Hf2TiZrN4 in I-4m2; PBEsol; density: 10.35 g/cm³; mean distance to the nearest neighbour: 2.213 Å; lattice constant a: 4.460 Å; lattice constant c: 8.902 Å; mean distance from the Zr site to its 6 nearest neighbours: 2.237 Å
Al3Cu in Cmmm, orthorhombic; PBE; volume: 15.1 Å³/atom
Na3As-type Na3Sb, +2% equibiaxial strain in (0001); PBEsol; electron effective mass: 0.06 m_e
3C-CSi, under an applied pressure of 8 GPa; PBE; bulk modulus: 243 GPa [measured: CSi (β (cubic), F-43m) at ambient pressure: bulk modulus 224 GPa]